Computed values

Q: What does r2SCAN give for K2LiScBr6 (P4/mbm)?
A: The harmonic mean of the directional hole effective masses is 1.084 m0, the median optical transition energy is 8.344 eV and the relative energy vs. I4/m ordering is 49.72 meV/atom.

Task: estimate the PET-OMat-S (machine-learned potential) result for monoclinic CaIn4As2 (C2/m).
Answer: lowest optical-branch frequency at the BZ center (negative for an imaginary mode) 33.63 cm^-1

Task: estimate the PBEsol result for In3Al2Sb3As2 (Cm) (-1% biaxial strain in the (001) plane).
Answer: V/N 29 A^3/atom

Task: estimate the SevenNet-0 (machine-learned potential) result for rhombohedral Sc4PdPt2Ga (R-3m) (+1.5% uniaxial strain along [0001]).
Answer: E_strain 0.569 meV/atom and uniaxial stress (+ tensile, − compressive) 0.672 GPa

Q: What does HSE06+D3 give for C5H6N2O5 (P-1) (at 2 GPa)?
A: The calculated lowest direct band-gap energy E_dir is 3.711 eV.

Q: What does PBEsol+DMFT give for TiFe4In (F-43m) (+2.4% biaxial strain in the (111) plane, other dimensions held)?
A: The calculated electronic band gap is 0.0 eV.

Q: What does PBEsol+SOC give for orthorhombic Fe3Pd (Pmmn)?
A: The DOS near E_F (about ±0.2 eV) is 1.090 states/eV per atom, the maximum site-projected spin moment is 2.828 μB and the maximum on-site orbital magnetic moment (absolute value) is 0.065 μB.

Q: What does r2SCAN give for cubic CdCu4In (F-43m)?
A: The formation energy is 0.0 eV per atom.

Task: estimate the r2SCAN result for tetragonal MnAu4Mg3 (I4/mmm) (+2.25% biaxial strain in the (001) plane).
Answer: V/N 17 A^3/atom

Q: What does rVV10 give for trigonal NbMo3S7Se (P3m1)?
A: The c33 is 58.03 GPa, the c44 is 10.87 GPa and the Poisson's ratio from the Hill-averaged bulk and shear moduli is 0.265.

Task: estimate the r2SCAN result for rhombohedral Ni3AgCu2Sn2 (R3m).
Answer: lattice constant a 4.274 angstrom, length of lattice vector c 21.21 angstrom, crystal density 9.630 g/cc and ⟨d_NN⟩ 2.558 angstrom

Task: estimate the r2SCAN result for rhombohedral KInBr3 (R3).
Answer: conduction-band effective mass 0.48 m0